Calculated properties

crystal & symmetry & method & bulk modulus [GPa] \\
\hline
monoclinic GaNi₆Fe₃ & P2₁/m & r²SCAN & 193 \\
triclinic VIn₇Se₂₀ & P1 & r²SCAN+rVV10 & 17 \\
V2BC & Cmcm & r²SCAN & 282 \\
orthorhombic In₅La & Immm & r²SCAN & 51 \\